Calculated properties

monoclinic MgAl$_{2}$SiN$_{4}$ (Pc, monoclinic); DFT-HSE06; cell volume per atom: 10 Å³ per atom